Calculated properties

Calculations on the reaction Mg(C5H5)2(g) + H* → MgC5H5* + C5H6(g) (exchange with a surface group; the molecule's C atom bonds to the surface group's H atom, and the rest of the molecule stays on the surface) at a surface P atom on H-covered GaP(001)-2×2 (one hydrogen atom per dimer, 1.18 nm² surface cell) with rev-vdW-DF2//r2SCAN+rVV10 (remark: not checked against measurements) yield an activation barrier (from the adsorbed state) of 0.64 eV, a transition-state energy (relative to the separated reactants) of -0.01 eV, a reverse barrier (from the adsorbed products) of 0.12 eV and an overall barrier (largest rise from any state to a later one, desorption included) of 0.74 eV.
With HSE06-D3(BJ)//r2SCAN+rVV10, we obtain for the reaction O-InCl2* + H2O → O-InCl(OH)* + HCl (co-reactant's ligand exchange; following O-H* + InCl3 → O-InCl2* + HCl; the grafted In is bonded to one O and one OH of the surface) on hydroxylated rutile SnO2(110) with 4.7 terminal and 4.7 bridging OH groups per nm² (1.29 nm² supercell) (remark: r2SCAN+rVV10 missed its lab check on barriers; sensitive to the slab's thickness) an activation barrier (from the adsorbed state) of 1.14 eV, a transition-state energy (relative to the separated reactants) of 0.23 eV and a reverse barrier (from the adsorbed products) of 0.03 eV.
Calculations on the reaction N2H4(g) + CH3* → N2H3* + CH4(g) (exchange with a surface group; the molecule's H atom bonds to the surface group's C atom, and the rest of the molecule stays on the surface) at a surface Ga atom on (0001) surface of GaN, hydrogen-terminated away from the reaction site (H adatoms at 0.75 per surface atom, one of them on an adjacent Ga, 1.05 nm² cell) with RPBE//r2SCAN+rVV10 (remark: not checked against measurements) yield an activation barrier (from the adsorbed state) of 1.45 eV, a transition-state energy (relative to the separated reactants) of 0.32 eV and a reverse barrier (from the adsorbed products) of 1.14 eV.
Calculations on the reaction O-SbI2* + H2O → O-SbI(OH)* + HI (co-reactant's ligand exchange; following O-H* + SbI3 → O-SbI2* + HI; the grafted Sb is bonded to one O of the surface) on hydroxylated α-cristobalite SiO2(101) with 4.9 single silanols per nm² (1.63 nm² supercell) with ωB97M-V//r2SCAN+rVV10 with a CCSD(T) cluster correction (remark: r2SCAN+rVV10 missed its lab check on barriers; a lower path may exist) yield an activation barrier (from the adsorbed state) of 1.30 eV, a transition-state energy (relative to the separated reactants) of 0.63 eV, a reverse barrier (from the adsorbed products) of 0.26 eV and an overall barrier (largest rise from any state to a later one, desorption included) of 1.30 eV.